{"compound": "clean TiN(100) surface", "system": "MoO2Cl2 adsorbed on a full inhibitor layer of pyridine (bound by pyridine → C5H4N* + ½ H2; 4.5 per nm²), less one molecule per cell,, in-plane cell area 1.78 nm²", "method": "r2SCAN+rVV10", "remark": "the adsorbed precursor is ionized, so this holds only at about one per cell", "shortest oxygen–hydrogen distance, from the molecule to an inhibitor [Å]": 2.25, "Mo height of the precursor above the pristine layer's top heavy atom [Å]": 1.4, "Bader charge of the adsorbate [e]": -0.74}